When DyCd4 in Imma is calculated with r2SCAN meta-GGA, the enthalpy of formation is -0.2 eV/atom.